DFT results

hybrid DFT (HSE06) run on Ba3 Cl3 F6 In1 (11-20) (P6_3/m), Cl-terminated, with BaCl and BaF2 beneath, from the bulk band edges finished: ionization potential = 7.51 eV
r²SCAN+rVV10 run on As4 Cd2 Sn1 (001) (Pnma), terminated by 2 As, with 2 Cd beneath, from the bulk band edges finished: ionization potential = 4.75 eV
hybrid DFT (HSE06) run on Cu1 O6 Pt1 Sr3 (11-1) (C2/c), Sr-terminated, with Sr and 2 O beneath, from the bulk band edges finished: ionization potential = 3.90 eV
DFT (r2SCAN) run on β-BaZrF6 (201), terminated by 4 F, with 2 F beneath, from the bulk band edges finished: ionization potential = 9.02 eV
DFT (r2SCAN) run on As1 Bi1 O5 Pb1 (001) (C2/m), O-terminated, with As beneath, from the bulk band edges finished: ionization potential = 8.03 eV
DFT (r2SCAN) run on Cl1 Cs1 F3 Sb1 (100) (I-42m), terminated by 2 F, with Sb2Cl, half a plane of F, half a plane of F and Cs4Cl2 beneath, from the bulk band edges finished: ionization potential = 7.58 eV
DFT (r2SCAN) run on CuAlTeSe (Cc), (11-1) surface, ending in Se over Al, from the bulk band edges finished: ionization potential = 5.09 eV
r²SCAN+U run on Ba3 Fe2 O6 (101) (I4/mmm), FeO-terminated, with O beneath, from the bulk band edges finished: ionization potential = 4.52 eV
DFT (r2SCAN) run on LiScSi2O6 clinopyroxene (110) (C2/c), O-terminated, with Sc beneath, from the bulk band edges finished: ionization potential = 7.92 eV
DFT (r2SCAN) run on Cu3 P1 S2 Se2 (100) (Pmn2_1), terminated by half a plane of Cu, with S beneath, from the bulk band edges finished: ionization potential = 5.61 eV
hybrid DFT (HSE06) run on NiSi64 (P-43m), (100) surface, ending in NiSi8 over 8 Si, from the bulk band edges finished: ionization potential = 5.20 eV
hybrid DFT (HSE06) run on nowackiite (Cu6Zn3As4S12), (11-20) face, S-terminated, with Cu and ZnS beneath, from the bulk band edges finished: ionization potential = 5.72 eV